Calculated properties

Crystal	Space group	System	Method	E$_{onset}$ (α = 10 μm⁻¹) [eV]	Reflectance (589 nm) [%]	Index of refraction at 589 nm	k (589 nm)	Index of refraction at 193 nm	k (193 nm)	measured
hexagonal LiICl$_2$	P6$_3$/mmc, No. 194	at 0.5 GPa	N12-SX	4.571	11.73	2.042	0.001	1.016	1.210	-
Tl2SnH5F	I4mm	-	DFT-HSE06	3.851	15.51	2.299	0.000	2.013	2.004	-
chalcopyrite CuBSe$_2$	I-42d, No. 122	-4.5% isotropic strain within the (001) plane	SOGGA11	2.371	36.99	4.099	0.136	2.431	2.147	-
Sc2ZnGeO5	P3m1	-	rev-vdW-DF2	2.774	22.25	2.786	0.005	2.173	1.926	-
tetragonal pentaborane (B$_5$H$_9$)	I4mm, No. 107	-	DD-RSH-CAM	9.156	5.281	1.597	0.000	1.750	0.000	-
hexagonal bismuth trifluoride (BiF$_3$)	P6$_3$/mmc, No. 194	at 7.5 GPa	r2SCANh	6.906	9.197	1.871	0.000	2.457	0.000	BiF3 (phase not stated) at ambient pressure: refractive index 1.74 (at 589 nm)
trigonal Ge$_3$Cl$_2$Br$_4$	P-3m1, No. 164	-	r2SCAN+rVV10	3.403	20.35	2.644	0.000	1.699	2.260	-
tetragonal Ga$_2$SiSe	I-42d, No. 122	+4.5% [100]/[001] shear strain	DFT-HSE06	2.478	33.18	3.709	0.170	1.764	2.646	-
CsInBiH	P3m1	-1% biaxial strain in the (0001) plane	sX-LDA	1.738	31.13	3.384	0.661	0.749	1.621	-
epsilon-molybdenum trioxide	-	-1% isotropic strain within the (001) plane	DFT-HSE06	4.232	17.51	2.439	0.000	1.891	1.770	unstrained MoO3 (Pnma): refractive index 2.3
CuCN	P6mm	on the lattice of AuCN	DD-RSH-CAM	5.108	8.924	1.852	0.000	2.094	1.089	unstrained CuCN (phase not stated): refractive index 1.73 (at 589 nm, least principal value)
chalcopyrite magnesium silicon arsenide	-	-	DFT-HSE06	3.015	27.13	3.174	0.001	1.845	2.544	-